First-principles data

| formula | system | method | remark | shortest Si–Si bond length [Å] | Si-Si bond length (max) [Å] | bond length between surface Si and adsorbate Mn [Å] |
|---|---|---|---|---|---|---|
| 2×1-reconstructed Si(100) slab with both atoms of every dimer singly H-terminated | surface Si atom (bonded to 3 Si, and to Mn of the adsorbate; 0.1 Å above the adsorbate-free surface's top heavy atom) beside the adsorbed product of the step Si-H* + Mn(EtCp)2 → Si-Mn(EtCp)* + EtCpH, adsorbate coverage of 0.85 per nm² | r2SCAN+rVV10 | the product may have lower forms | 2.36 | 2.42 | 2.45 |